DFT results

| Compound | Space group | Case | Functional | Remark | Result |
|---|---|---|---|---|---|
| amorphous Ru80P20 | - | without spin | r2SCAN meta-GGA | not checked against measurements; a learned potential made the glass; rough, from one cell | bulk modulus 290 GPa |
| am-TiB₂ | - | non-spin-polarized | r2SCAN meta-GGA | not checked against measurements; a learned potential made the glass; rough, from one cell | bulk modulus 210 GPa |
| TiAl | P4/mmm | - | r2SCAN meta-GGA | run without spin, though r2SCAN would give the crystal moments | clamped-ion bulk modulus under uniform strain 121 GPa |
| am-Ru₄₆W₂₈N₂₆ | - | non-spin-polarized | r2SCAN meta-GGA | not checked against measurements; a learned potential made the glass; rough, from one cell | bulk modulus 260 GPa |
| IrO₂ | P4₂/mnm, No. 136 | - | r2SCAN meta-GGA | - | clamped-ion bulk modulus under uniform strain 307 GPa |
| am-Ta₄N₅ | - | non-spin-polarized | r2SCAN meta-GGA | not checked against measurements; a learned potential made the glass; rough, from one cell | bulk modulus 240 GPa |
| Ti₂AlC | P6₃/mmc, No. 194 | - | r2SCAN meta-GGA | - | clamped-ion bulk modulus under uniform strain 170 GPa |
| am-W₃₉Si₂₃N₃₈ | - | non-spin-polarized | r2SCAN meta-GGA | not checked against measurements; a learned potential made the glass; rough, from one cell | bulk modulus 190 GPa |
| Ti₂N | P4₂/mnm, No. 136 | - | r2SCAN meta-GGA | - | clamped-ion bulk modulus under uniform strain 217 GPa |